DFT results

Q: What does r2SCAN+rVV10 give for CsPa3O2N4 (P21/c)?
A: The volume is 16 Å³/atom.

Q: What does DFT (r2SCAN) give for K2Mg2BiSb (P4mm)?
A: The bulk modulus is 24 GPa.

Q: What does DFT (r2SCAN) give for BaTaO3 (Pm-3m)?
A: The density is 8.88 g/cm³, the cohesive energy is 6.85 eV/atom and the states at Fermi level is 0.232 per eV per atom.

Task: estimate the r2SCAN+rVV10 result for an In3Te2Se2(10-1) slab (C2/m).
Answer: surface energy 0.4 J/m2

Task: estimate the DFT (r2SCAN) result for Y3AgF10 (Fm-3m).
Answer: volume 14 Å³/atom

Q: What does r2SCAN+rVV10 give for TlZr2AsTe2 (P-3m1)?
A: The density is 7.48 g/cm³, the energy above competing phases is -10 meV/atom, the cohesive energy is 4.74 eV/atom and the states at Fermi level is 0.28 per eV per atom.

Q: What does DFT (r2SCAN) give for Cu2GaAlO4 (P-3m1)?
A: The density-of-states mass of the electrons is 0.59 mₑ, the density-of-states mass of the holes is 23.37 mₑ, the electrons' least distance to the next band, among the states near their edge is 1.61 eV, the electron mass in the lightest direction is 0.45 mₑ, the electron mass in the heaviest direction is 0.69 mₑ and the distance from the electrons' edge to the other spin's is 0.00 eV.

Task: estimate the DD-RSH-CAM with spin-orbit coupling result for Al2GeTe (I-42d).
Answer: calculated band gap 1.5 eV